First-principles data

Within DFT-r2SCAN, ordered MgHf0.5Ti0.5N2 [Cm] is found to have a computed smallest valence-to-conduction band separation at the same k-point of 1.31 eV.